Computed values

With DFT-r2SCAN, we obtain for Ga2SiN3 in Imm2 a theoretical band gap of 2.90 eV.
With r2SCAN+U, we obtain for monoclinic Cu3O4 in P2_1/c a maximum atomic magnetic moment μ_max of 0.60 Bohr magnetons and a spontaneous magnetization of 0.00 T.
With DFT-r2SCAN, we obtain for orthorhombic GeSn in Pmma a D_calc of 5.50 g cm⁻³, a formation energy ΔEcp relative to the most competing phases of 72 meV/atom, an E_coh per atom of 3.50 eV atom⁻¹ and a D(EF) of 0.05 per eV per atom.
Calculations on monoclinic CrFeN4ScY in C2/m with DFT-r2SCAN yield a D_calc of 5.69 g cm⁻³, a formation energy ΔEcp relative to the most competing phases of 52 meV/atom and an E_coh per atom of 5.68 eV atom⁻¹.
Calculations on rhombohedral Al8Fe3LiPd4 in R-3m (double counting: fixed, bands: pbesol, kelvin: 600) with PBEsol+DMFT at 600 K with a fixed double counting, paramagnetic yield a paramagnetic DMFT band gap of 0.0 eV, a DMFT mass enhancement of 2.46, a Sommerfeld constant per formula unit calculated within DMFT of 57.7 mJ/(mol K²), a largest long-time local moment (z component, paramagnetic DMFT) of 1.06 Bohr magnetons and a max. local √⟨m_z²⟩ (DMFT) of 1.86 Bohr magnetons.
Calculations on Mn2HgCd in I4/mmm (compare: mixture) with RPBE against the same mixture relaxed again yield a RPBE energy relative to the mixture of competing phases of 256 meV/atom.
Calculations on cubic Al20CaMo2 in Fd-3m with DFT-r2SCAN yield a cell volume per atom of 16.6 Å3/atom.
With DFT-r2SCAN, we obtain for the (100) surface of Li2PtO2 in Immm a γ_surf of 0.76 J m⁻².
Calculations on LaGa2P3 in Amm2 (no spin) with r2SCAN+rVV10 yield a cell volume per atom of 22.8 Å3/atom.
With r2SCAN+rVV10, we obtain for ZnAl2TaS6 in P-1 a cell volume per atom of 19.7 Å3/atom.
With r2SCAN+U, we obtain for YNiBO4 in P21/m a cell volume per atom of 10.2 Å3/atom.
Calculations on NiCoSnO5 in P21/c with r2SCAN+U+rVV10 yield a D_calc of 6.62 g cm⁻³ and a formation energy ΔEcp relative to the most competing phases of 60 meV/atom.